Ge4Te3Se [R3m, No. 160]
functional: GGA-PBEsol
remark: doubtful: it includes the strain energy of another functional's geometry
energy of mixing from GeTe and GeSe in the R3m structure: 12.63 meV/atom